{"formula": "dissociative attachment process e + CFBr → Br + CF⁻ in the gas phase", "xc": "CCSD(T)//ωB97X-D3(BJ)", "remark": "not checked against measurements", "thermodynamic threshold (T = 0 K) [eV]": 2.23}
{"formula": "gas-phase electron–BFI2 collision process yielding the BI2⁺ fragment ion, a neutral F atom and 2 free electrons", "xc": "CCSD(T)//ωB97X-D3(BJ)", "remark": "not checked against measurements", "thermodynamic threshold (T = 0 K) [eV]": 13.64}
{"formula": "gas-phase dissociative electron attachment e⁻ + Ru(dmbd)(CO)3 → Ru(CO)3⁻ + dmbd", "case": "dmbd: 2,3-dimethylbutadiene", "xc": "r²SCAN-D4//ωB97X-D3(BJ)", "remark": "not checked against measurements", "thermodynamic threshold (T = 0 K) [eV]": 0.84}
{"formula": "gas-phase ion-pair formation e⁻ + VMe4 → VMe3⁺ (rearranged) + CH3⁻ + e⁻", "xc": "ωB97M-V//ωB97X-D3(BJ)", "remark": "not checked against measurements; unsure, as CCSD(T) disagrees", "thermodynamic threshold (T = 0 K) [eV]": 8.60}
{"formula": "gas-phase dissociative ionization e⁻ + GaMe3(AsH3) → GaMe3⁺ + AsH3 + 2 e⁻", "xc": "r²SCAN-D4//ωB97X-D3(BJ)", "remark": "not checked against measurements", "thermodynamic threshold (T = 0 K) [eV]": 8.60}
{"formula": "gas-phase dissociative ionization e⁻ + SiH3Et → SiH3⁺ + C2H5 + 2 e⁻", "xc": "B2GP-PLYP-D3(BJ)//ωB97X-D3(BJ)", "remark": "not checked against measurements", "thermodynamic threshold (T = 0 K) [eV]": 11.53}
{"formula": "free-electron attachment to gas-phase Nb(SH) producing the atomic niobium anion and neutral SH", "xc": "ωB97M-V//ωB97X-D3(BJ)", "remark": "not checked against measurements; an atom's spin-orbit lowering may be too small", "thermodynamic threshold (T = 0 K) [eV]": 2.81}
{"formula": "gas-phase dissociative electron attachment e⁻ + Al(MeCp)Me2 → Al(MeCp)Me⁻ (rearranged) + CH3", "xc": "r²SCAN-D4//ωB97X-D3(BJ)", "remark": "not checked against measurements", "thermodynamic threshold (T = 0 K) [eV]": 2.20}
{"formula": "gas-phase dissociative electron attachment e⁻ + SbPhCl2 → SbCl2⁻ + Ph", "xc": "PBE0-D3(BJ)//ωB97X-D3(BJ)", "remark": "not checked against measurements; a ground state's spin is unsure", "thermodynamic threshold (T = 0 K) [eV]": 1.06}
{"formula": "gas-phase dissociative electron attachment e⁻ + Rh(MeCp) → Rh + MeCp⁻", "xc": "CCSD(T)//ωB97X-D3(BJ)", "remark": "not checked against measurements; a ground state's spin is unsure; an atom's spin-orbit lowering may be too small", "thermodynamic threshold (T = 0 K) [eV]": 1.59}
{"formula": "electron attachment to an isolated TeO(OH) molecule with dissociation into neutral TeO and the OH⁻ anion", "xc": "B2GP-PLYP-D3(BJ)//ωB97X-D3(BJ)", "remark": "not checked against measurements", "thermodynamic threshold (T = 0 K) [eV]": 0.91}
{"formula": "gas-phase dissociative ionization e⁻ + CF2=CFCH=CH2 → CH2CHCCF2 + F⁺ + 2 e⁻", "case": "parent molecule: 1,1,2-trifluoro-1,3-butadiene", "xc": "CCSD(T)//ωB97X-D3(BJ)", "thermodynamic threshold (T = 0 K) [eV]": 22.19}
{"formula": "gas-phase dissociative electron attachment e⁻ + ZrMeCl3 → ZrCl3⁻ + CH3", "xc": "ωB97M-V//ωB97X-D3(BJ)", "remark": "not checked against measurements; a ground state's spin is unsure", "thermodynamic threshold (T = 0 K) [eV]": 1.58}
{"formula": "dissociative attachment process e + MoFCl4 → F + MoCl4⁻ in the gas phase", "xc": "B2GP-PLYP-D3(BJ)//ωB97X-D3(BJ)", "remark": "not checked against measurements", "thermodynamic threshold (T = 0 K) [eV]": 0.71}
{"formula": "dissociative ionization of gaseous Mo(CF3)F5 into Mo(CF3)F4 + F⁺ + 2 e⁻ by electron impact", "xc": "B2GP-PLYP-D3(BJ)//ωB97X-D3(BJ)", "remark": "not checked against measurements", "thermodynamic threshold (T = 0 K) [eV]": 20.85}
{"formula": "gas-phase ion-pair formation e⁻ + Se(OH)(OMe) → Se(OMe)⁺ + OH⁻ + e⁻", "xc": "PBE0-D3(BJ)//ωB97X-D3(BJ)", "remark": "not checked against measurements", "thermodynamic threshold (T = 0 K) [eV]": 9.91}
{"formula": "gas-phase dissociative electron attachment e⁻ + Sb(OMe)3 → Sb(OMe)2 + OCH3⁻", "xc": "r²SCAN-D4//ωB97X-D3(BJ)", "remark": "not checked against measurements", "thermodynamic threshold (T = 0 K) [eV]": 1.64}
{"formula": "gas-phase dissociative ionization e⁻ + GeCl(NMe2) → Ge(NMe2) + Cl⁺ + 2 e⁻", "xc": "B2GP-PLYP-D3(BJ)//ωB97X-D3(BJ)", "remark": "not checked against measurements", "thermodynamic threshold (T = 0 K) [eV]": 17.06}
{"formula": "electron-induced ion-pair dissociation of gaseous AlH3(PH3) into PH3⁺ and AlH3⁻", "xc": "PBE0-D3(BJ)//ωB97X-D3(BJ)", "remark": "not checked against measurements", "thermodynamic threshold (T = 0 K) [eV]": 9.89}
{"formula": "gas-phase dissociative electron attachment e⁻ + ZnMe(nPr) → Zn(nPr)⁻ + CH3", "xc": "PBE0-D3(BJ)//ωB97X-D3(BJ)", "remark": "not checked against measurements", "thermodynamic threshold (T = 0 K) [eV]": 2.21}
{"formula": "the gas-phase dissociative ionization e⁻ + GaH3(NH3) → GaH2(NH3) + H⁺ + 2 e⁻", "xc": "PBE0-D3(BJ)//ωB97X-D3(BJ)", "remark": "not checked against measurements", "thermodynamic threshold (T = 0 K) [eV]": 17.05}
{"formula": "gas-phase dissociative electron attachment e⁻ + Mo(NtBu)2(NH2) → Mo(NtBu)2 + NH2⁻", "xc": "ωB97M-V//ωB97X-D3(BJ)", "remark": "not checked against measurements; a ground state's spin is unsure", "thermodynamic threshold (T = 0 K) [eV]": 3.41}
{"formula": "dissociative ionization of gaseous AlHBr2 into AlBr2 + H⁺ + 2 e⁻ by electron impact", "xc": "PBE0-D3(BJ)//ωB97X-D3(BJ)", "remark": "not checked against measurements", "thermodynamic threshold (T = 0 K) [eV]": 16.91}
{"formula": "TeO2Br⁺ (rearranged) + Br + 2e⁻ channel in the electron ionization of gas-phase TeO2Br2", "xc": "ωB97M-V//ωB97X-D3(BJ)", "remark": "not checked against measurements", "thermodynamic threshold (T = 0 K) [eV]": 10.96}